DFT results

tetragonal Sc4TiN5 (space group I4/mmm, No. 139) | r2SCAN | maximum ρλ over the transport axes: 43.3 ×10⁻¹⁶ Ω m²
hexagonal Hf2Co3Al (space group P63/mmc, No. 194) | r2SCAN | maximum ρλ over the transport axes: 19.3 ×10⁻¹⁶ Ω m²
rhombohedral Zr3C2 (space group R-3m, No. 166) | r2SCAN | maximum ρλ over the transport axes: 49.5 ×10⁻¹⁶ Ω m²
orthorhombic NbW2Si6 (space group C222, No. 21) | r2SCAN | maximum ρλ over the transport axes: 48.9 ×10⁻¹⁶ Ω m²
tetragonal Mn2FeCo2IrAl2 (space group P-4m2, No. 115) | r2SCAN | maximum ρλ over the transport axes: 22.0 ×10⁻¹⁶ Ω m² | transport spin polarisation: 98 %
hexagonal La6RuGa2 (space group P-62m, No. 189) | r2SCAN | maximum ρλ over the transport axes: 26.1 ×10⁻¹⁶ Ω m²
La2YScTe4 (space group P2/m) | r2SCAN+rVV10 | maximum ρλ over the transport axes: 15.9 ×10⁻¹⁶ Ω m²
La2Pt6SiSb (space group Pmmn) | r2SCAN | maximum ρλ over the transport axes: 30.9 ×10⁻¹⁶ Ω m²
tetragonal TbTiSi (space group P4/nmm, No. 129) | r2SCAN | maximum ρλ over the transport axes: 729 ×10⁻¹⁶ Ω m² | transport spin polarisation: 10 %
orthorhombic Ni2SiP (space group Pmmn, No. 59) | r2SCAN | maximum ρλ over the transport axes: 11.1 ×10⁻¹⁶ Ω m²
Cr3Rh4Si (space group I4/mmm) | r2SCAN | maximum ρλ over the transport axes: 22.9 ×10⁻¹⁶ Ω m²
rhombohedral MnSe2 (space group R-3m, No. 166) | r2SCAN+rVV10 | maximum ρλ over the transport axes: 62.1 ×10⁻¹⁶ Ω m² | transport spin polarisation: 98 %
La3Zn3Al (space group C2/m) | r2SCAN | maximum ρλ over the transport axes: 37.6 ×10⁻¹⁶ Ω m²
tetragonal Mg2Ru2As (space group P4/mbm, No. 127) | r2SCAN | maximum ρλ over the transport axes: 34.9 ×10⁻¹⁶ Ω m²
tetragonal Pt4AgZn5 (space group P4/mmm, No. 123) | r2SCAN | maximum ρλ over the transport axes: 12.9 ×10⁻¹⁶ Ω m²
Pt2PdSb (space group P4/mmm) | r2SCAN | maximum ρλ over the transport axes: 14.1 ×10⁻¹⁶ Ω m²